1. tetragonal ytterbium gold silicide YbAu2Si2 (space group I4/mmm, no. 139), (100) surface, 6.4 Å slab: PBEsol (remark: doubtful) mean density of states in a window of roughly ±0.2 eV centred on EF 1.836 states/eV per atom
2. Zr4AsSe2S3 (space group C2/m): SevenNet-0 (machine-learned potential) polycrystalline transverse sound velocity 2.299 km s⁻¹, Debye temperature from elastic wave velocities 270.5 K
3. tetragonal silver zinc chloride Ag2ZnCl4 (space group I-4, no. 82), neutral Ag on the Zn site (Ag_{Zn}), 35 atoms per supercell: SOGGA11 total spin magnetic moment of the cell 0.992 μB, largest local magnetic moment (spin contribution) 0.170 μB
4. ScMoO4F (space group C2/m), neutral F interstitial, 28-atom cell: mBEEF calculated maximum gap around the Fermi energy 2.944 eV